First-principles data

gaseous Rh(dmae), name: (2-dimethylaminoethoxo)rhodium / ωB97M-V//ωB97X-D3(BJ) (remark: a ground state's spin is unsure) / Rh 5s character of the excess-electron orbital in the relaxed anion 72 % / fraction of the relaxed anion's excess-electron orbital outside the occupied free-atom shells 20 % / RMS orbital radius of the additional electron in the relaxed negative ion 2.6 Å
gaseous Rh(OAc), name: (acetato)rhodium / ωB97M-V//ωB97X-D3(BJ) (remark: a ground state's spin is unsure) / Rh 5s character of the excess-electron orbital in the relaxed anion 80 % / O 2p character of the excess-electron orbital in the relaxed anion 5 % / fraction of the relaxed anion's excess-electron orbital outside the occupied free-atom shells 14 % / RMS orbital radius of the additional electron in the relaxed negative ion 2.4 Å
gaseous RhMe(CO), name: carbonyl(methyl)rhodium / ωB97M-V//ωB97X-D3(BJ) / Rh 5s character of the excess-electron orbital in the relaxed anion 43 % / Rh 4d character of the excess-electron orbital in the relaxed anion 41 % / C 2p character of the excess-electron orbital in the relaxed anion 14 % / RMS orbital radius of the additional electron in the relaxed negative ion 1.8 Å
gaseous RhCl, name: rhodium monochloride / ωB97M-V//ωB97X-D3(BJ) (remark: spin-contaminated) / Rh 5s character of the excess-electron orbital in the relaxed anion 60 % / Rh 4d character of the excess-electron orbital in the relaxed anion 38 % / RMS orbital radius of the additional electron in the relaxed negative ion 1.9 Å
gaseous Rh(NH2), name: amidorhodium / ωB97M-V//ωB97X-D3(BJ) (remark: spin-contaminated) / Rh 5s character of the excess-electron orbital in the relaxed anion 64 % / Rh 4d character of the excess-electron orbital in the relaxed anion 28 % / RMS orbital radius of the additional electron in the relaxed negative ion 2.2 Å
gaseous Rh(C2H4), name: (ethylene)rhodium / ωB97M-V//ωB97X-D3(BJ) (remark: spin-contaminated) / Rh 5s character of the excess-electron orbital in the relaxed anion 68 % / Rh 4d character of the excess-electron orbital in the relaxed anion 20 % / fraction of the relaxed anion's excess-electron orbital outside the occupied free-atom shells 9 % / RMS orbital radius of the additional electron in the relaxed negative ion 2.6 Å